Calculated properties

Task: estimate the r2SCAN result for H trapped at a vacancy of Rh in rhodium silicide (RhSi) (Pnma, orthorhombic) (1 Rh and 1 Si around the hydrogen atom).
Answer: closest H-Rh contact 1.68 Å, closest H-Si contact 1.72 Å and H–vacancy distance (vacancy on the nearest ideal Rh site) 1.25 Å